{"formula": "Sc₄Bi₂PSe", "sg": "P2/m", "xc": "DFT (r2SCAN)", "principal EFG component Vzz at the P site [×10²¹ V/m²]": -0.56, "ηQ(P)": 0.01, "principal EFG component Vzz at the Se site [×10²¹ V/m²]": -3.15, "ηQ(Se)": 0.08}
{"formula": "Ti₂NbZn₃", "sg": "P4/mmm", "xc": "DFT (r2SCAN)", "Ti 3d partial density of states at the Fermi level per eV per Ti atom": 0.82, "Nb 4d partial density of states at the Fermi level per eV per Nb atom": 0.75, "Zn 3d partial density of states at the Fermi level per eV per Zn atom": 0.015}